Calculated properties

NbW3Ti2C3 [P3m1] (on the lattice of NbW3Mo2C3) was studied in hybrid DFT (HSE06), where its theoretical Eg equals 0.0 eV. CsTl2I3 [P-3m1] was studied in hybrid DFT (HSE06), where its theoretical Eg equals 3.4 eV. ZnAl2SnN4 [Pm] was studied in DFT (PBEsol), where its theoretical Eg equals 0.8 eV. Within DFT (r2SCAN), ordered In0.6Ga0.2Al0.2P [Cm] is found to have a theoretical Eg of 1.6 eV.